Simulation summary

When Pb3Sb2O8 (space group C2/m, no. 12) is calculated with HSE06+BSE, the RI at 589 nm (incl. excitons) is 2.592.